Simulation summary

InPt2Ca2 [Immm]; HISS+SOC; calculated band gap: 0.00 eV
Na2Cu2CrTe4 [C2/m]; DFT-PBEsol; magnetic moment per atom: 0.31 Bohr magnetons per atom
Mn3N2 [I4/mmm], +1% biaxial strain in the (001) plane; DFT-PBEsol (remark: not the ground state); magnetic moment per atom: 1.31 Bohr magnetons per atom
CuAu2SbS4 [I-42m]; DFT (r2SCAN); density: 6.663 g/cm^3; average nearest-neighbor distance: 2.363 Å; a-axis length: 5.498 Å; unit-cell parameter c: 11.67 Å; Au-site bond length averaged over the 4 nearest neighbours: 2.484 Å